Task: estimate the r2SCAN result for (211) cleavage of intermetallic CoAl (Pm-3m) (interlayer spacing 1.15 Å at the cut, mixed Co/Al termination on both faces).
Answer: density of broken bonds 82.2 per nm² and longitudinal elastic stiffness along the plane's normal 402 GPa

Q: What does r2SCAN give for (10-10) cleavage of gallium phosphide (GaP) (P63mc) (wurtzite phase, interplanar distance 2.22 Å at the cut, each surface terminated by Ga and P)?
A: The density of broken bonds is 8.2 per nm² and the longitudinal elastic stiffness along the plane's normal is 170 GPa.